Q: What does r2SCAN+rVV10 give for a single copper adatom on Ta(110) whose surface layer is a quarter Sn (remark: the added element's arrangement is assumed)?
A: The adatom–Ta bond length (shortest) at the most stable site is 2.59 angstrom, the had at the global-minimum site (zero at the clean surface's outermost atom) is 1.44 angstrom, the Bader charge q in the most favorable site is -0.42 e and the adatom local spin magnetic moment, magnitude, by Hirshfeld analysis at the energetically most favorable site is 0.00 μB.